DFT results

Al on Ga's site next to a vacancy of Ga in wurtzite GaN in P63mc (charge 0, spin 3/2, about Cs symmetry, nucleus: Ga with 4 N at 1.91 to 1.96 Å, 3.83 Å from the atom with the most spin, mean of 2 alike) was studied in DD-PBE0 on HSE06 geometries (remark: the sign means little, as η is near 1), where its quadrupole coupling eQVzz/h of ⁶⁹Ga equals 8.03 MHz.